First-principles data

Compound & Space group & Method & Result \\
\hline
Sr2Pd3 & Immm & DFT-r2SCAN & d$_{NN}$(Pd–Pd) 2.72 Å; minimum strontium–palladium bond distance d$_{min}$ 3.07 Å \\
Pt$_{4}$Pd$_{3}$Mg$_{2}$ & #12 & DFT-r2SCAN & minimum magnesium–palladium bond distance d$_{min}$ 2.76 Å; d$_{NN}$(Pt–Pt) 2.76 Å \\